formula  space group  case  theory  remark  result
amorphous In-Zn-O with In:Zn = 1:5  -  Zn atom (bonded to 4 O; 3.73 Å from the defect) at an O vacancy holding one H (charge +1; as H on metal; the missing O was bonded to 1 In and 3 Zn; nearest metals In at 2.0 Å, Zn at 2.1 Å, Zn at 2.3 Å, Zn at 3.1 Å and Zn at 3.2 Å)  LAK on r²SCAN geometries  such values missed their lab check; a learned potential made the glass  ⁶⁷Zn quadrupole coupling constant (C_Q) 18.9 MHz
hexagonal GeO₂  -  Al-N pair (Al_Ge–N_O), charge +1, C1 symmetry, further mode above the host's phonon bands: the only one, largest on an O with 1 Al and 1 Ge as neighbours  DFT (r2SCAN)  -  harmonic vibrational frequency 1041 cm^-1
amorphous In-Ga-Zn oxide (In:Ga:Zn = 2:1:3)  -  O atom (bonded to 1 Ga and 2 Zn; to 1 In and 3 Zn without the defect; 2.83 Å from the defect) at interstitial H (charge -1; as H on metal; nearest metals Zn at 1.7 Å, Zn at 1.7 Å, Zn at 2.6 Å, Zn at 2.7 Å and Zn at 3.0 Å)  HSE06 on r²SCAN geometries  such values missed their lab check; a learned potential made the glass; usually not the lowest form at this charge; includes a lasting rearrangement of the glass  oxygen-17 quadrupolar coupling C_Q 2.93 MHz
wurtzite ZnO  P63mc  P on O's site, net spin 1 μB at charge +2 and 0 μB at charge +1  DFT (r2SCAN)  one charge is never the lowest (negative U); the spin is unsure; this method missed its lab check  (+2/+1) double donor level above the valence band 0.31 eV; (+2/+1) double donor level below the conduction band 0.95 eV
amorphous Ga-Zn-O with Ga:Zn = 5:1  -  Ga atom (bonded to 4 O; 3.93 Å from the defect) at interstitial H (charge -1; as a hydroxyl; nearest metals Ga at 2.5 Å, Ga at 2.8 Å, Ga at 2.8 Å, Ga at 2.8 Å and Zn at 3.2 Å)  HSE06 on r²SCAN geometries  such values missed their lab check; a learned potential made the glass; metals trap two of the electrons  ⁷¹Ga quadrupole coupling C_Q (eQV_zz/h) 17.3 MHz
the aqueous reaction SiF2(CH3)(OSiH3) + H3PO4 → SiF2(CH3)(OP(O)(OH)2) + SiH3(OH)  -  undissociated molecules at 1 mol/L in pure water, no explicit solvent  PBE0-D3(BJ)/SMD//B3LYP-D4  checked against only a few measurements  change in Gibbs energy on reaction at 25 °C 17.2 kJ mol⁻¹
rutile-phase GeO₂ (space group P42/mnm) with 2.08% of the Ge atoms replaced by Ce (7.5×10²⁰ cm⁻³)  -  periodic array of neutral dopants, undoped r2SCAN lattice, site symmetry mmm, no SOC  TASK on r²SCAN geometries  not checked against measurements; another form is close in energy, and other methods may prefer it  mean energy of the Ce f level in the conduction band (above the valence band edge) 3.68 eV; bottom of the Ce f level in the conduction band (above the valence band edge) 3.50 eV; top of the Ce f level in the conduction band (above the valence band edge) 3.81 eV; filling of the Ce f level in the conduction band 0.0 %; share on Ce of the Ce f level in the conduction band 90 %
Zn-containing symmetric tilt CSL boundary Σ13 (431)[-111] in fcc-Cu  -  areal solute density 1.02 atoms/nm²  DFT-PBEsol  the same calculation in r2SCAN missed its lab check  strongest-binding-site segregation energy, relative to the most stable site in bulk Cu (negative if bound) -0.20 eV
amorphous InGaZnO4 with 6.9 OH per nm²  -  band of the Ga-O stretch of O bonded to Al, Ga and In (mixed with the symmetric In-O stretch of O bonded to Al, Ga and In; one mode per cell) at the reacting site after the step O-H* + O-AlMe2* → (O)2AlMe* + CH4 (earlier: AlMe3 monomer binds at O-H and loses Me as CH4), 1.2 nm² cell  DFT-PBEsol  not checked against measurements; one small patch, and a learned potential made the glass; another conformer than in r2SCAN+rVV10; the product may have lower forms  out-of-plane IR intensity per cell 4.2 km/mol
bixbyite In₂O₃  Ia-3  interstitial Ni, charge +4, defect conc. 1E20 cm-3, w/o free-carrier scattering  r²SCAN + T-matrix and Boltzmann transport  this method missed its lab check on dopants that give free carriers; the defect's scattering is probably a little low  suppression of the phonon thermal conductivity at 300 K 42 %; additional thermal resistivity at 300 K 54 m K/kW
reaction Ru(C6H6)(chd)* → Ru(cyclo[CH2CHCHCHCHCH])(C6H6)* + H* on Al-terminated RuAl(100) precovered with 1.2 chd per nm²  -  1.61 nm² cell, chd: 1,3-cyclohexadiene  rev-vdW-DF2  -  C-H separation at the saddle point for the dissociating bond 1.67 Å; rigid-slab imaginary frequency at the first-order saddle point, given as a positive number 599 cm^-1; net charge on the adsorbate at the saddle point (Bader partitioning) -1.00 e; zero-point energy correction to the forward activation energy -0.23 eV
ordered Ga₀.₂₅Al₀.₇₅P  P-43m  Cd substitutional on Al, atomically ordered alloy, each species in equilibrium with its pure elemental phase  hybrid DFT (HSE06)  not converged with the cell's size; not checked against measurements  defect formation energy ΔHD,q (q = 0, EF = EV) 2.72 eV
a-Al₂O₃ on a-InGaZn₄O₇  -  O atom (bonded to 1 H at 0.97 Å and 3 Al at 1.98 to 2.10 Å; bonded to the added H; 1.7 Å into the amorphous Al2O3 from the interface) at an O vacancy with added 2 H (charge +4; 0.1 Å into the amorphous InGaZn4O7 from the interface) in a stack  r²SCAN ΔSCF on HSE06 geometries  atoms' shifts narrowly missed their lab check; one small model of the interface; includes a wider rearrangement of the stack; the passivant doesn't stay bonded at the defect  O 1s BE shift (reference: mean peak position inside the amorphous Al₂O₃, defect absent) 2.82 eV
MgO  Fm-3m  Al-Ti pair (Al_Mg–Ti_Mg), charge 0, spin 3/2, about C2v symmetry, nucleus: Ti with 6 O at 2.23 to 2.24 Å, part of the defect and with the most spin  hybrid DFT (HSE06)  transition-metal guests' couplings missed their lab check; the orbital term is left out, and may be large  axial component of the ⁴⁷Ti hyperfine tensor, (A∥ − a_iso)/2 -0.97 MHz
RhAl  Pm-3m  Fe on Al's site, rich limits set by the pure elements or spontaneous vacancies, ignoring other compounds  PBEsol on r²SCAN geometries  not checked against measurements  defect formation energy of dissolved Fe, Rh-rich chemical potentials, bulk Fe reference -0.14 eV; defect formation energy of dissolved Fe, Al-rich chemical potentials, bulk Fe reference 1.80 eV
amorphous phase of In-Ga-Zn-O with 2:1:1 cation stoichiometry  -  O atom (bonded to 3 In and 1 Ga; 3.81 Å from the defect) at an O vacancy (charge 0; the missing O was bonded to 1 In and 2 Ga; nearest metals In at 1.6 Å, Ga at 1.7 Å, Ga at 2.2 Å, Zn at 3.4 Å and Zn at 3.5 Å)  LAK on r²SCAN geometries  such values missed their lab check; a learned potential made the glass  oxygen-17 quadrupolar coupling C_Q 2.64 MHz